Simulation summary

Q: What does full matrix elements in PBEsol, on HSE06's bands give for chalcopyrite-type LiPN2?
A: The electron mobility from full matrix elements is 310 cm²/(V s) and the hole mobility from full matrix elements is 52 cm²/(V s).